DFT results

compound & symmetry & case & theory & remark & result \\
\hline
HfZrO4 & Pc & F on O's site next to Si on Hf's site, polar orthorhombic phase, Hf and Zr in alternate (001) planes, charge -1, on the O site with 2 Hf at 2.13 to 2.25 Å and 2 Zr at 2.13 to 2.26 Å & r²SCAN & such values missed their lab check & O 1s BE shift vs. defect-free bulk in the initial-state approximation (single atom 3.1 Å from the defect centre, higher-valued of 2 environments at this distance) -0.12 eV; initial-state ΔBE(O 1s) vs. defect-free crystal (single atom at r = 3.2 Å from defect center) -0.17 eV; initial-state ΔBE(O 1s) vs. defect-free crystal (single atom at r = 3.6 Å from defect center) -0.26 eV; initial-state ΔBE(O 1s) vs. defect-free crystal (single atom at r = 4.4 Å from defect center) -0.10 eV; initial-state ΔBE(O 1s) vs. defect-free crystal (single atom at r = 5.2 Å from defect center) -0.33 eV \\
rutile O$_{2}$Sn & P4$_{2}$/mnm & gallium atom occupying a tin lattice site next to a fluorine atom occupying an oxygen lattice site, charge 0 & r²SCAN & such values missed their lab check & initial-state chemical shift of the O 1s binding energy with respect to the defect-free host, averaged over 2 atoms located 3.9 Å from the center of the defect 0.14 eV \\
rutile GeO$_{2}$ & P4$_{2}$/mnm & oxygen vacancy next to an aluminum atom occupying a germanium lattice site, charge +1 & r²SCAN & such values missed their lab check & initial-state ΔBE(O 1s) vs. defect-free crystal (single atom at r = 4.7 Å from defect center) 0.80 eV \\
monoclinic HfO$_{2}$ & - & oxygen vacancy next to a zirconium atom occupying a hafnium lattice site, charge +2, on the O site with 3 Hf at 2.04 to 2.14 Å & r²SCAN & such values missed their lab check & initial-state ΔBE(O 1s) vs. defect-free crystal (single atom at r = 4.5 Å from defect center) 0.60 eV; initial-state ΔBE(O 1s) vs. defect-free crystal (single atom at r = 5.2 Å from defect center) 0.77 eV \\
β-Ga$_{2}$O$_{3}$ & C2/m & hydrogen interstitial defect next to a carbon atom occupying an oxygen lattice site, charge +3, on the O site with 3 Ga at 1.84 to 1.94 Å & r²SCAN & such values missed their lab check & initial-state chemical shift of the O 1s binding energy with respect to the defect-free host, averaged over 2 atoms located 1.9 Å from the center of the defect 2.40 eV; initial-state chemical shift of the O 1s binding energy with respect to the defect-free host, averaged over 2 atoms located 2.6 Å from the center of the defect 1.13 eV; initial-state ΔBE(O 1s) vs. defect-free crystal (single atom at r = 2.9 Å from defect center) 1.49 eV; initial-state ΔBE(O 1s) vs. defect-free crystal (single atom at r = 3.2 Å from defect center) 0.80 eV; initial-state chemical shift of the O 1s binding energy with respect to the defect-free host, averaged over 2 atoms located 3.4 Å from the center of the defect 1.12 eV \\
α-Al$_{2}$O$_{3}$ & R-3c & nitrogen atom occupying an oxygen lattice site next to a carbon atom occupying an aluminum lattice site, charge 0 & r²SCAN & such values missed their lab check & initial-state chemical shift of the O 1s binding energy with respect to the defect-free host, averaged over 2 atoms located 1.8 Å from the center of the defect 1.98 eV; initial-state chemical shift of the O 1s binding energy with respect to the defect-free host, averaged over 2 atoms located 2.6 Å from the center of the defect 0.07 eV; initial-state O 1s BE shift vs. pristine bulk (one atom at 2.7 Å from the defect center, lower-valued of 2 distinct environments there) -1.35 eV; O 1s BE shift vs. defect-free bulk in the initial-state approximation (single atom 2.7 Å from the defect centre, higher-valued of 2 environments at this distance) -1.27 eV; initial-state ΔBE(O 1s) vs. defect-free crystal (single atom at r = 2.8 Å from defect center) 0.01 eV; initial-state ΔBE(O 1s) vs. defect-free crystal (single atom at r = 2.9 Å from defect center) 0.14 eV \\
alpha-quartz O$_{2}$Si & - & tin atom occupying a silicon lattice site next to a boron atom occupying a silicon lattice site, charge -1 & r²SCAN & such values missed their lab check & initial-state ΔBE(O 1s) vs. defect-free crystal (single atom at r = 4.2 Å from defect center) -0.85 eV; initial-state ΔBE(Si 2p) vs. defect-free crystal (single atom at r = 4.6 Å from defect center) -0.80 eV \\
indium gallium zinc oxide (InGaZnO$_{4}$) & P2/m & nitrogen atom occupying an oxygen lattice site next to a fluorine atom occupying an oxygen lattice site, Ga and Zn ordered in rows, charge 0, on the O site with 2 Ga at 1.88 to 2.15 Å and 2 Zn at 1.97 Å and the O site with 2 Ga at 1.89 to 1.90 Å and 2 Zn at 1.99 to 2.34 Å & r²SCAN & such values missed their lab check & initial-state ΔBE(O 1s) vs. defect-free crystal (single atom at r = 3.9 Å from defect center) 0.05 eV; initial-state ΔBE(O 1s) vs. defect-free crystal (single atom at r = 4.1 Å from defect center) 0.17 eV \\
cubic In$_{2}$O$_{3}$ & - & oxygen self-interstitial, charge 0 & r²SCAN & such values missed their lab check & initial-state ΔBE(O 1s) vs. defect-free crystal (single atom at r = 0.0 Å from defect center) 1.16 eV; initial-state ΔBE(O 1s) vs. defect-free crystal (single atom at r = 1.5 Å from defect center) 1.73 eV; initial-state ΔBE(O 1s) vs. defect-free crystal (single atom at r = 2.7 Å from defect center) -0.12 eV; initial-state ΔE$_{B}$(O 1s) w.r.t. perfect crystal (avg. of 2 atoms at r = 2.8 Å from defect center, lower-valued of 2 site types at this r) -0.05 eV; O 1s BE shift vs. defect-free bulk in the initial-state approximation (single atom 2.8 Å from the defect centre, higher-valued of 2 environments at this distance) 0.04 eV; initial-state O 1s BE shift vs. pristine bulk (one atom at 2.9 Å from the defect center, lower-valued of 2 distinct environments there) -0.11 eV \\
monoclinic O$_{2}$Zr & - & hydrogen interstitial defect next to an aluminum atom occupying a zirconium lattice site, charge -2 & r²SCAN & such values missed their lab check & initial-state ΔBE(O 1s) vs. defect-free crystal (single atom at r = 0.4 Å from defect center) -0.79 eV; initial-state ΔBE(O 1s) vs. defect-free crystal (single atom at r = 2.3 Å from defect center) -0.67 eV; initial-state ΔBE(O 1s) vs. defect-free crystal (single atom at r = 2.4 Å from defect center) -0.22 eV; initial-state ΔBE(O 1s) vs. defect-free crystal (single atom at r = 2.6 Å from defect center) -0.82 eV; initial-state ΔBE(O 1s) vs. defect-free crystal (single atom at r = 2.8 Å from defect center) -0.19 eV; initial-state ΔBE(O 1s) vs. defect-free crystal (single atom at r = 2.9 Å from defect center) -0.52 eV \\
B4 OZn & - & hydrogen interstitial defect next to a magnesium atom occupying a zinc lattice site, charge +1 & r²SCAN & such values missed their lab check & initial-state ΔBE(O 1s) vs. defect-free crystal (single atom at r = 5.1 Å from defect center) 0.68 eV \\
ZrSiO4 & I41/amd & interstitial H, charge +1 & r²SCAN & such values missed their lab check & O 1s BE shift vs. defect-free bulk in the initial-state approximation (single atom 2.9 Å from the defect centre, higher-valued of 2 environments at this distance) 0.53 eV; initial-state ΔBE(O 1s) vs. defect-free crystal (single atom at r = 3.3 Å from defect center) 0.27 eV; initial-state ΔBE(O 1s) vs. defect-free crystal (single atom at r = 3.4 Å from defect center) 0.45 eV; initial-state ΔBE(O 1s) vs. defect-free crystal (single atom at r = 4.3 Å from defect center) 0.51 eV \\
anatase (O$_{2}$Ti) & - & titanium vacancy next to a fluorine atom occupying an oxygen lattice site, charge -3 & r²SCAN & such values missed their lab check & initial-state chemical shift of the O 1s binding energy with respect to the defect-free host, averaged over 2 atoms located 2.1 Å from the center of the defect -0.35 eV; initial-state chemical shift of the O 1s binding energy with respect to the defect-free host, averaged over 2 atoms located 2.5 Å from the center of the defect -0.55 eV; initial-state ΔE$_{B}$(O 1s) w.r.t. perfect crystal (avg. of 3 atoms at r = 3.1 Å from defect center, lower-valued of 2 site types at this r) -0.20 eV; O 1s BE shift vs. defect-free bulk in the initial-state approximation (single atom 3.1 Å from the defect centre, higher-valued of 2 environments at this distance) -0.16 eV; initial-state ΔBE(O 1s) vs. defect-free crystal (single atom at r = 3.5 Å from defect center) -0.76 eV; initial-state chemical shift of the O 1s binding energy with respect to the defect-free host, averaged over 2 atoms located 3.8 Å from the center of the defect -0.32 eV \\